Simulation summary

* cubic TiMnRhSn (F-43m), neutral Rh-on-Mn antisite defect (Rh_Mn), 32 atoms per supercell: DFT (PBEsol) average outward relaxation of the first-neighbor shell around the defect 0.039 Å, maximum displacement of a host atom from its unrelaxed position 0.043 Å
* RuPdAs (F-43m): DFT (PBEsol) average volume per atom 15.5 Å³ per atom
* orthorhombic Cd2HgO3 (Imm2), (010) surface plane, 5.4 Å thick film: HLE17 ionisation energy 6.84 eV
* trigonal Ba3MgTaNbO9 (P3m1), neutral O monovacancy (V_O) (next to 1 Mg and 1 Ta), 30 atoms per supercell: HISS theoretical largest E_g near the Fermi energy 3.689 eV, theoretical gap between the highest occupied and lowest unoccupied levels 0.686 eV
* hexagonal SrNi2Ge (P63/mmc), Pd-on-Ni substitution (Pd_Ni), 1-in-16 replacement: DFT (r2SCAN) density of states within about 0.4 eV of the Fermi energy 0.569 states/eV per atom
* trigonal HgSb2 (P-3m1), Bi-on-Sb substitution (Bi_Sb), 16.7% Bi doping: DFT (r2SCAN) (remark: doubtful) lattice parameter c 5.684 Å
* β-KSiH3, neutral H self-interstitial (H_i), relative to the pure elements, supercell of 40 atoms: SevenNet-l3i5 (machine-learned potential) energy of formation -0.30 eV
* tetragonal Cu5Al4 (I4/mmm), Pd-on-Cu substitution (Pd_Cu) (next to 4 Al and 8 Cu), 1-in-15 replacement: HSE12 density of states within about 0.4 eV of the Fermi energy 0.183 states/eV per atom
* orthorhombic CaPtAl (Pnma): DFT (r2SCAN) formation energy -1.04 eV/atom
* tetragonal BaYCuNiO5 (P4mm), neutral Cu monovacancy (V_Cu), 36 atoms per supercell: hybrid DFT (HSE06) density of states within about 0.4 eV of the Fermi energy 0.106 states/eV per atom, spin polarization around the Fermi energy 85.08 %, net spin magnetization integrated over the cell 3 μ_B, largest atomic spin magnetic moment 1.348 μ_B
* triclinic ordered Cs2Te1.5Se1.5 (P1): mBJ electron effective mass 0.52 m_e
* monoclinic Y4PtSe2S (P2/m): DFT (r2SCAN) density of states within about 0.4 eV of the Fermi energy 0.543 states/eV per atom
* orthorhombic Ta2WMo2 (Fmm2), (010) surface plane, 4.6 Å thick film: optB88-vdW density of states within about 0.2 eV of the Fermi energy 1.222 states/eV per atom
* cubic KSbF6 (Fm-3m), (001) surface plane, 4.5 Å thick film: MACE-MPA-0 (machine-learned potential) surface energy γ 0.16 J m⁻²
* Ti4Fe (I4/m): OFR2 theoretical band gap 0.00 eV
* monoclinic AuAsTe (C2/m), (001) surface plane, 19.7 Å thick film: mTASK density of states within about 0.2 eV of the Fermi energy 0.164 states/eV per atom
* orthorhombic KGa3 (F222), Ge-on-Ga substitution (Ge_Ga) (6-fold site), 1-in-18 replacement: DFT (r2SCAN) substitution energy 0.82 eV
* tetragonal La2NBi (P4/nmm), (100) surface plane, 7.2 Å thick film: BEEF-vdW electron affinity χ 3.14 eV
* tetragonal Cu2ZnSnSe4 (I-42m), Li-on-Sn substitution (Li_Sn), 1-in-4 replacement: r²SCAN+rVV10 (remark: doubtful: the moment doesn't fit the electron count, so bands are partly filled on this k-mesh) net spin magnetization integrated over the cell 1.587 μ_B, largest atomic spin magnetic moment 0.091 μ_B
* orthorhombic BiInSe3 (Pnma), (100) surface plane, 9.8 Å thick film: PBEsol+D3(BJ) electron affinity χ 4.96 eV
* monoclinic LaFe5Al7 (C2), Co-on-Fe substitution (Co_Fe) (next to 7 Al and 3 Fe), 1-in-10 replacement: DFT (PBEsol) density of states within about 0.4 eV of the Fermi energy 0.699 states/eV per atom, spin polarization around the Fermi energy -18.11 %, net spin magnetization integrated over the cell 14.75 μ_B, largest atomic spin magnetic moment 2.056 μ_B
* rhombohedral ordered ZnSe0.6Te0.4 (R3m): r²SCAN+SOC electron effective mass 0.11 m_e
* trigonal Hf2ZrSiC4 (P3m1), Al-on-Si substitution (Al_Si), 1-in-4 replacement: hybrid DFT (HSE06) (remark: doubtful: it includes the strain energy of another functional's geometry) substitution energy 0.54 eV
* monoclinic ordered MgGeP0.5Sb1.5 (C2): PBEsol+D3 electron effective mass 0.06 m_e
* tetragonal RbCl2 (I4/mmm): WC theoretical largest E_g near the Fermi energy 2.540 eV, theoretical gap between the highest occupied and lowest unoccupied levels 2.540 eV
* cubic Ni6In2C (Fm-3m): r²SCAN+rVV10 density of states within about 0.4 eV of the Fermi energy 0.505 states/eV per atom
* monoclinic Ta6Nb2CN3 (P2/m), Mo-on-Nb substitution (Mo_Nb), 1-in-4 replacement: rev-vdW-DF2 (remark: doubtful: it includes the strain energy of another functional's geometry) substitution energy 0.85 eV
* Zr4Au4AlGa3 (P-43m): DFT (r2SCAN) electron effective mass 0.44 m_e
* tetragonal SrIr2GaSn (P4/nmm), neutral C interstitial (C_i), relative to the pure elements, supercell of 30 atoms: hybrid DFT (HSE06) (remark: doubtful: it includes the strain energy of another functional's geometry) energy of formation 2.18 eV
* tetragonal Ba2TiMoO6 (I4/mmm), S-on-O substitution (S_O), 1-in-18 replacement: r²SCAN+rVV10 density of states within about 0.4 eV of the Fermi energy 0.359 states/eV per atom
* trigonal KGeVCl6 (P312): sX-LDA largest atomic spin magnetic moment 2.001 μ_B
* cubic ScIrCoIn (F-43m), neutral In-on-Sc antisite defect (In_Sc), 32 atoms per supercell: DFT (r2SCAN) average outward relaxation of the first-neighbor shell around the defect -0.018 Å, maximum displacement of a host atom from its unrelaxed position 0.025 Å